Simulation summary

compound	case	method	remark	calculated Ē(second-lowest majority-spin Mn d gap level) − E_VBM [eV]	calculated bottom of the second-lowest majority-spin Mn d level in the gap (above the valence band edge) [eV]	calculated top of the second-lowest majority-spin Mn d level in the gap (above the valence band edge) [eV]	percentage occupation of the second-lowest majority-spin Mn d-derived level in the band gap [%]	share on Mn of the second-lowest majority-spin Mn d level in the gap [%]
ZnO:Mn (P63mc, [Mn] = 1.2×10²¹ cm⁻³, 2.78% of Zn sites)	periodic array of neutral dopants, at the undoped r2SCAN lattice, no spin-orbit coupling	r2SCAN	not checked against measurements	0.87	0.78	0.96	100	67